DFT results

Compound; Symmetry; Case; Theory; Remark; Result
scandium(III) sulfide; P-1; -; r²SCAN + spin-orbit coupling; -; "undoped conductivity over relaxation time (best conducting, 900 K) 0.0011 ×10¹⁸ per Ω m s; undoped conductivity over relaxation time (second, 900 K) 0.0010 ×10¹⁸ per Ω m s; undoped conductivity over relaxation time (third, 900 K) 0.00013 ×10¹⁸ per Ω m s"
ScAuBaSe3; Cmcm; -; r²SCAN+rVV10; has imaginary modes; "most imaginary phonon frequency -36 cm-1; highest phonon frequency 250 cm-1; highest longitudinal phonon frequency at gamma 250 cm-1"
SnGeVO6; P4_2nm; 600 K; r²SCAN+U; -; "cubic forces at classical thermal displacements percent of harmonic 17; four phonon percent of heat carrying phonons scattering 6; tunnelling percent of conductivity 12"
perovskite holmium scandate; -; -; DFT-r2SCAN; -; "rms displacement along one axis at 298 K (Ho) 0.072 Å; rms displacement along one axis at 298 K (Sc) 0.063 Å; rms displacement along one axis at 298 K (O) 0.083 Å"
Pd2BaS4; P2_1/m; -; r²SCAN + spin-orbit coupling; The undoped crystal's own electrons and holes change the coefficient by 10 μV/K or more up to 10¹⁸ per cm³ at 900 K, and the second set's often at heavier doping and lower temperature too. Those values hang on the gap, and on giving electrons and holes the same relaxation time. r2SCAN usually makes a gap too narrow. HSE06 gives these bands a gap of 1.78 eV; "undoped carriers of each sign (600 K) 7.4e+15 per cm³; undoped carriers of each sign (900 K) 4.4e+17 per cm³"
CdTl2GeTe4; I-42m; -; r²SCAN + spin-orbit coupling; The undoped crystal's own electrons and holes change the coefficient by 10 μV/K or more up to 10¹⁹ per cm³ at 600 K and up to 10¹⁹ at 900 K, and the second set's often at heavier doping and lower temperature too. Those values, of which some even have their sign reversed, hang on the gap, and on giving electrons and holes the same relaxation time. r2SCAN usually makes a gap too narrow. HSE06 gives these bands a gap of 0.59 eV; "undoped Seebeck coefficient (300 K) -255 μV/K; undoped Seebeck coefficient (600 K) -146 μV/K; undoped Seebeck coefficient (900 K) -119 μV/K"
AgTl2I3; R-3; -; r²SCAN+rVV10 and r²SCAN; -; "electron Frohlich coupling 2.71; electron polaron binding 31 meV; electron polaron mass 0.90 m_e; hole Frohlich coupling 3.72; hole polaron binding 43 meV; hole polaron mass 2.3 m_e"
CrNdOS2; C2/m; 300 K; DFT-r2SCAN; -; "frequency below which heat is carried (50%) 65 cm-1; frequency below which heat is carried (90%) 208 cm-1"
HfGe2; Cmcm; -; PBEsol + spin-orbit coupling; -; highest phonon energy 30 meV
Sr14Sn3As12; R3; -; DFT-r2SCAN; -; "refractive indices for light polarised (across c) 3.088; refractive indices for light polarised (along c) 3.050"
SbO5As; P2_12_12_1; 300 K; DFT-r2SCAN; -; "frequency below which heat is carried (50%) 54 cm-1; frequency below which heat is carried (90%) 128 cm-1"
pyrite-type CdS2; -; 300 K; DFT-r2SCAN; -; "frequency below which heat is carried (50%) 38 cm-1; frequency below which heat is carried (90%) 109 cm-1"